| Compound | Space group | Method | Remark | ΔE<sub>f</sub> [eV per atom] | experiment |
|---|---|---|---|---|---|
| tantalum titanium molybdenum phosphide (Ta<sub>2</sub>TiMoP<sub>4</sub>) | Pmm2 | HSE | doubtful: it includes the strain energy of another functional's geometry | -1.03 | - |
| Ag<sub>4</sub>Zn<sub>2</sub>Al intermetallic | Cmmm | HSE | - | 0.00 | - |
| LiZnSeCl | R3m | PET-OMAD-S (machine-learned potential) | - | -1.19 | - |
| SbTaO<sub>4</sub> | Cmc2<sub>1</sub> | r²SCAN | - | -2.36 | - |
| lanthanum copper carbide (LaCuC<sub>2</sub>) | Cmcm | rMS-RPBEl | doubtful: it includes the strain energy of another functional's geometry | 0.03 | - |
| Cu<sub>2</sub>GeSe<sub>2</sub>Te | Imm2 | r²SCAN+SOC | - | -0.23 | - |
| tantalum zirconium carbide (TaZr<sub>3</sub>C<sub>4</sub>) | Pm-3m | r²SCAN | - | -0.99 | - |
| Pb2Sn2HgSe5 | Cm | r²SCAN | - | -0.48 | - |
| Al<sub>3</sub>PAs<sub>2</sub> | I-4m2 | DFT-LDA | doubtful: it includes the strain energy of another functional's geometry | -0.53 | - |
| zirconium nitride (Zr<sub>4</sub>N<sub>3</sub>) | R-3m | PET-MAD-S 1.6 (machine-learned potential) | - | -1.69 | - |
| lithium metathiogermanate | Cc | GGA-PBEsol | - | -0.92 | - |
| sodium aurate | C2/m | HSE | doubtful: it includes the strain energy of another functional's geometry | -0.74 | - |
| Y<sub>2</sub>Zr<sub>4</sub>Pt<sub>5</sub>Rh intermetallic | I4/mmm | r²SCAN | - | -1.08 | - |
| rubidium indium iodide (RbIn<sub>4</sub>I<sub>5</sub>) | I4/m | PET-OMAD-S (machine-learned potential) | - | -0.72 | - |
| tellurium dioxide | Ima2 | GGA-PBEsol | - | -1.02 | TeO2 (P41212): formation enthalpy -1.123 eV/atom (298 K) |
| Ti4Cu3Hg | I4/mmm | RPA@PBEsol | doubtful: it includes the strain energy of another functional's geometry | -0.02 | - |